{"compound": "Zr3O2", "system": "(10-11) thin film, about 12 Å thick, with Sn for the outermost Zr", "method": "HSE03", "computed band gap E_g [eV]": 0.0}
{"compound": "In8Sn3", "space_group": "C2/m, no. 12", "system": "(110) facet, 13.0 Å film", "method": "PBEsol", "computed band gap E_g [eV]": 0.0}
{"compound": "CrBr2", "space_group": "P42/mnm", "system": "(001) surface, 3.7 Å film", "method": "PBEsol+DMFT", "computed band gap E_g [eV]": 1.6}
{"compound": "Ru5AuGa6", "space_group": "Immm", "system": "(001) surface, 6.4 Å film", "method": "HSE06", "computed band gap E_g [eV]": 0.0}
{"compound": "RbK4F5", "space_group": "C2/m", "system": "(010) surface, 7.6 Å film", "method": "HISS", "computed band gap E_g [eV]": 7.2}
{"compound": "Cd3HgS4", "space_group": "Amm2", "method": "mBJ", "computed band gap E_g [eV]": 2.1}
{"compound": "NaCuBrI", "space_group": "P3m1, no. 156", "method": "r²SCAN", "computed band gap E_g [eV]": 1.8}
{"compound": "LiLa2O3H", "space_group": "Immm, no. 71", "system": "(010) facet, 9.3 Å film", "method": "HSE06", "computed band gap E_g [eV]": 2.9}
{"compound": "Cs2AsP2", "space_group": "C2/m, no. 12", "method": "evGW0@r²SCAN", "computed band gap E_g [eV]": 2.0}
{"compound": "Au2GaSb", "space_group": "I-42d", "method": "HSE06", "computed band gap E_g [eV]": 0.0}
{"compound": "Y2AuSi2", "space_group": "P4/mbm, no. 127", "method": "PBEsol", "computed band gap E_g [eV]": 0.0}
{"compound": "InGaSb2", "space_group": "P3m1, no. 156", "method": "HSE06", "computed band gap E_g [eV]": 0.0, "lab value": "Ga0.5In0.5Sb (alloy, F-43m): band gap 0.34 eV"}
{"compound": "MgCu3Zn2", "system": "(10-10) film, about 11 Å thick, with Ag for the outermost Cu", "method": "vdW-DF2", "computed band gap E_g [eV]": 0.0}
{"compound": "Y2TiIrSi2", "space_group": "P-4m2, no. 115", "method": "SOGGA", "computed band gap E_g [eV]": 0.0}
{"compound": "LaZnSi", "space_group": "P-6m2", "system": "(11-20) surface, 4.2 Å film", "method": "AM05", "computed band gap E_g [eV]": 0.0}
{"compound": "VRu3", "space_group": "P63/mmc, no. 194", "system": "(10-10) facet, 14.0 Å film", "method": "r²SCAN+SOC", "computed band gap E_g [eV]": 0.0}
{"compound": "Rh2MoO6", "space_group": "P42/mnm, no. 136", "system": "(001) facet, 13.5 Å film", "method": "HSE06", "remark": "doubtful", "computed band gap E_g [eV]": 0.6}
{"compound": "TaIr", "space_group": "I41/amd, no. 141", "system": "(100) facet, 9.7 Å film", "method": "r²SCAN", "computed band gap E_g [eV]": 0.0}
{"compound": "ZrIrAs", "space_group": "P-62m, no. 189", "system": "(10-10) facet, 11.4 Å film", "method": "PBEsol", "computed band gap E_g [eV]": 0.0}
{"compound": "cadmium metastannate", "space_group": "P21/m, no. 11", "system": "(010) facet, 6.5 Å film", "method": "HSE06", "computed band gap E_g [eV]": 2.5, "lab value": "bulk CdSnO3 (perovskite): band gap 3.0 eV"}
{"compound": "dinickel silicide", "space_group": "P-62m, no. 189", "method": "r²SCAN", "computed band gap E_g [eV]": 0.0, "lab value": "Ni2Si (Pnma): band gap 0 eV (metallic, no gap)"}
{"compound": "Sr2ZrTaO6", "space_group": "Fm-3m, no. 225", "method": "PBEsol", "computed band gap E_g [eV]": 0.0}
{"compound": "tungsten ditelluride", "space_group": "P-6m2, no. 187", "system": "2D form, 2 layers", "method": "HISS+SOC", "computed band gap E_g [eV]": 1.1, "lab value": "WTe2 (1T', 6-layer polytype): band gap 0.06 eV (quantum spin Hall monolayer on bilayer graphene/6H-SiC, scanning tunneling spectroscopy)"}
{"compound": "Ta5Pd", "space_group": "P4/mmm", "system": "(101) surface, 12.4 Å film", "method": "r²SCAN", "computed band gap E_g [eV]": 0.0}
{"compound": "SrAu6Si", "space_group": "R-3m, no. 166", "system": "(10-10) facet, 3.9 Å film", "method": "HSE06", "computed band gap E_g [eV]": 0.0}
{"compound": "In3Ga2As2Sb3", "space_group": "I-4m2, no. 119", "system": "(100) facet, 8.7 Å film", "method": "optB88-vdW", "computed band gap E_g [eV]": 0.3}
{"compound": "TiPd4Al3", "space_group": "R-3m, no. 166", "system": "(11-20) facet, 4.3 Å film", "method": "HSE12", "computed band gap E_g [eV]": 0.0}
{"compound": "RbLiCuAs", "space_group": "P21/m, no. 11", "method": "HSE06", "computed band gap E_g [eV]": 1.3}
{"compound": "PtGeS", "space_group": "Pca21, no. 29", "system": "(100) facet, 8.8 Å film", "method": "PBEsol", "remark": "doubtful: the gap is so narrow that the bands may be crossed or inverted", "computed band gap E_g [eV]": 0.1}
{"compound": "BaZnTiSe4", "system": "(100) thin film, about 12 Å thick (on the ordered crystal's own axes)", "method": "HISS", "computed band gap E_g [eV]": 3.0}
{"compound": "Ba2SrPd", "space_group": "Immm, no. 71", "method": "HSE06", "computed band gap E_g [eV]": 0.0}
{"compound": "Bi2Ge2O7", "space_group": "C2/m, no. 12", "system": "(110) facet, 5.7 Å film", "method": "PBEsol", "computed band gap E_g [eV]": 2.7}